First-principles data

Crystal & Space group & Theory & Theoretical Eg (ACBN0) [eV] \\
\hline
antifluorite dilithium selenide & Fm-3m & PBE with ACBN0's U's & 4.92 \\